Benchmark for Ta3Ir (Pm-3n)

Band gap
- calculated, DFT-PBE: 0.00 eV
- calculated, OFR2: 0.00 eV
- calculated, r²SCAN-L: 0.00 eV
- calculated, DFT-PBEsol: 0.00 eV
- calculated, DFT-HSE06: 0.00 eV
- calculated, vdW-DF-C09: 0.00 eV
- calculated, TPSS: 0.00 eV
- calculated, DFT-r2SCAN: 0.00 eV
- calculated, optB88-vdW: 0.00 eV
- calculated, DFT (LDA): 0.00 eV
- calculated, HISS+SOC: 0.00 eV
- calculated, BEEF-vdW: 0.00 eV
- calculated, MS2: 0.00 eV
- calculated, WC: 0.00 eV
- experiment: 0 eV (A15, a metal, no gap)